Q: What does r²SCAN give for monoclinic ordered Ba0.5Sr0.5Hf0.5Zr0.5O3 [P2_1]?
A: The rms displacement of O along the a axis at 298 K is 0.095 angstrom, the r.m.s. amplitude of vibration of oxygen parallel to the b axis at 298 K is 0.107 angstrom and the root mean square atomic displacement (O, ∥ c, 298 K) is 0.096 angstrom.

Task: estimate the r²SCAN result for monoclinic La2HfO5 [C2/c].
Answer: rms displacement of La along the a axis at 298 K 0.078 angstrom, r.m.s. amplitude of vibration of lanthanum parallel to the b axis at 298 K 0.073 angstrom, root mean square atomic displacement (La, ∥ c, 298 K) 0.068 angstrom, rms displacement of Hf along the a axis at 298 K 0.063 angstrom, r.m.s. amplitude of vibration of hafnium parallel to the b axis at 298 K 0.060 angstrom and root mean square atomic displacement (Hf, ∥ c, 298 K) 0.060 angstrom

Q: What does r²SCAN give for sinhalite (MgAlBO4)?
A: The rms displacement of Mg along the a axis at 298 K is 0.062 angstrom, the r.m.s. amplitude of vibration of magnesium parallel to the b axis at 298 K is 0.065 angstrom, the root mean square atomic displacement (Mg, ∥ c, 298 K) is 0.067 angstrom, the rms displacement of Al along the a axis at 298 K is 0.061 angstrom, the r.m.s. amplitude of vibration of aluminum parallel to the b axis at 298 K is 0.055 angstrom and the root mean square atomic displacement (Al, ∥ c, 298 K) is 0.058 angstrom.

Task: estimate the r²SCAN result for monoclinic ordered In0.5Ga1.5O3 [Cm].
Answer: rms displacement of O along the a axis at 298 K 0.088 angstrom, r.m.s. amplitude of vibration of oxygen parallel to the b axis at 298 K 0.078 angstrom and root mean square atomic displacement (O, ∥ c, 298 K) 0.093 angstrom

Q: What does r²SCAN give for hexagonal Y4MnOSe6 [P6_3mc]?
A: The root mean square atomic displacement (Se, ∥ c, 298 K) is 0.102 angstrom and the rms displacement of Se perpendicular to c at 298 K is 0.107 angstrom.

Task: estimate the r²SCAN result for tetragonal BaLa2PdO5 [P4/mbm].
Answer: root mean square atomic displacement (Ba, ∥ c, 298 K) 0.101 angstrom, rms displacement of Ba perpendicular to c at 298 K 0.103 angstrom, root mean square atomic displacement (La, ∥ c, 298 K) 0.075 angstrom, rms displacement of La perpendicular to c at 298 K 0.068 angstrom, root mean square atomic displacement (Pd, ∥ c, 298 K) 0.057 angstrom and rms displacement of Pd perpendicular to c at 298 K 0.068 angstrom

Q: What does r²SCAN give for pseudowollastonite-type BaGeO3 [C2/c]?
A: The rms displacement of Ba along the a axis at 298 K is 0.093 angstrom, the r.m.s. amplitude of vibration of barium parallel to the b axis at 298 K is 0.094 angstrom, the root mean square atomic displacement (Ba, ∥ c, 298 K) is 0.089 angstrom, the rms displacement of Ge along the a axis at 298 K is 0.085 angstrom, the r.m.s. amplitude of vibration of germanium parallel to the b axis at 298 K is 0.086 angstrom and the root mean square atomic displacement (Ge, ∥ c, 298 K) is 0.077 angstrom.

Task: estimate the r2SCAN+rVV10 result for rhombohedral GaS [R-3m].
Answer: root mean square atomic displacement (Ga, ∥ c, 298 K) 0.110 angstrom, rms displacement of Ga perpendicular to c at 298 K 0.095 angstrom, root mean square atomic displacement (S, ∥ c, 298 K) 0.114 angstrom and rms displacement of S perpendicular to c at 298 K 0.090 angstrom

Task: estimate the r2SCAN+rVV10 result for tetragonal Ba3InSe4Br [I4/mcm].
Answer: root mean square atomic displacement (Br, ∥ c, 298 K) 0.224 angstrom and rms displacement of Br perpendicular to c at 298 K 0.106 angstrom

Task: estimate the r²SCAN result for CsInP2O7 [P21/c].
Answer: rms displacement of P along the a axis at 298 K 0.080 angstrom, r.m.s. amplitude of vibration of phosphorus parallel to the b axis at 298 K 0.082 angstrom, root mean square atomic displacement (P, ∥ c, 298 K) 0.078 angstrom, rms displacement of O along the a axis at 298 K 0.113 angstrom, r.m.s. amplitude of vibration of oxygen parallel to the b axis at 298 K 0.120 angstrom and root mean square atomic displacement (O, ∥ c, 298 K) 0.120 angstrom

Q: What does r2SCAN+U give for monoclinic Ca2Mn3O8 [C2/m]?
A: The rms displacement of O along the a axis at 298 K is 0.074 angstrom, the r.m.s. amplitude of vibration of oxygen parallel to the b axis at 298 K is 0.074 angstrom and the root mean square atomic displacement (O, ∥ c, 298 K) is 0.073 angstrom.

Task: estimate the r²SCAN result for K2Mg(H2P2O7)2·2H2O [P-1].
Answer: rms displacement of H along the a axis at 298 K 0.179 angstrom, r.m.s. amplitude of vibration of hydrogen parallel to the b axis at 298 K 0.173 angstrom, root mean square atomic displacement (H, ∥ c, 298 K) 0.164 angstrom, rms displacement of P along the a axis at 298 K 0.102 angstrom, r.m.s. amplitude of vibration of phosphorus parallel to the b axis at 298 K 0.114 angstrom and root mean square atomic displacement (P, ∥ c, 298 K) 0.104 angstrom

Task: estimate the r2SCAN+rVV10 result for monoclinic CrPSe3S [C2/m].
Answer: rms displacement of Se along the a axis at 298 K 0.107 angstrom, r.m.s. amplitude of vibration of selenium parallel to the b axis at 298 K 0.115 angstrom, root mean square atomic displacement (Se, ∥ c, 298 K) 0.125 angstrom, rms displacement of S along the a axis at 298 K 0.094 angstrom, r.m.s. amplitude of vibration of sulfur parallel to the b axis at 298 K 0.104 angstrom and root mean square atomic displacement (S, ∥ c, 298 K) 0.111 angstrom

Task: estimate the r²SCAN result for rhombohedral AgScSeS [R3m].
Answer: root mean square atomic displacement (S, ∥ c, 298 K) 0.091 angstrom and rms displacement of S perpendicular to c at 298 K 0.102 angstrom

Q: What does r²SCAN give for rhombohedral La2ZnPtO6 [R-3]?
A: The root mean square atomic displacement (O, ∥ c, 298 K) is 0.125 angstrom and the rms displacement of O perpendicular to c at 298 K is 0.096 angstrom.

Q: What does r²SCAN give for orthorhombic CaYO(BO3) [Pnma]?
A: The rms displacement of B along the a axis at 298 K is 0.073 angstrom, the r.m.s. amplitude of vibration of boron parallel to the b axis at 298 K is 0.079 angstrom, the root mean square atomic displacement (B, ∥ c, 298 K) is 0.073 angstrom, the rms displacement of O along the a axis at 298 K is 0.079 angstrom, the r.m.s. amplitude of vibration of oxygen parallel to the b axis at 298 K is 0.096 angstrom and the root mean square atomic displacement (O, ∥ c, 298 K) is 0.084 angstrom.